formula, space group, theory, refractive index at 589 nm (across c), refractive index at 589 nm (along c)
Rb3TaPo3Se, R3m, r2SCAN shifted to the HSE06 gap+SOC, 2.85, 2.59